SrMn(CO₃)₂ (R3̄) by PBEsol, on the structure from r2SCAN+U, of the electrons alone, at long wavelengths → PBEsol refractive index 1.794, birefringence Δn calculated with PBEsol 0.257